Mn4Fe5 (space group I4/mmm) | r2SCAN | net magnetization 0.28 Bohr magnetons per atom
Cr2NiIn (space group C2/m) | r2SCAN | net magnetization 0.01 Bohr magnetons per atom
MgNi4O8 (space group R-3m) | r2SCAN+U | net magnetization 0.00 Bohr magnetons per atom
SrCaSc2O5 (space group P2_1/c) | r2SCAN | net magnetization 0.00 Bohr magnetons per atom